First-principles data

Q: What does LAK on r2SCAN geometries give for an O atom (bonded to 1 In, 2 Ga and 1 Zn; to 1 In and 2 Ga without the defect; 3.89 Å from the defect) at interstitial H (charge +1; as a hydroxyl; nearest metals Ga at 2.3 Å, Zn at 2.6 Å, Zn at 2.8 Å, Ga at 3.3 Å and In at 3.5 Å) in low-density amorphous InGaZnO4 (5.24 g/cm³) (remark: such values missed their lab check; a learned potential made the glass)?
A: The ¹⁷O quadrupolar coupling constant C_Q is 3.65 MHz.